Simulation summary

Within r²SCAN with HSE06 band edges, aluminum on the tin site in Sr₂SnO₄ (Cmce) (remark: further charges may be stable) is found to have a (−/0) CTL above the VBM of 1.48 eV and a (−/0) CTL below the CBM of 3.13 eV.
Interstitial hafnium in Hf₂ON₂ (I4/mmm) was studied in HSE (remark: further charges may be stable), where its (0/+) CTL above the VBM equals 2.99 eV and its (0/+) CTL below the CBM equals 0.04 eV.